Pb3Zn3Te4Se2 (P1, No. 1) by r2SCAN+rVV10 => bulk modulus 24 GPa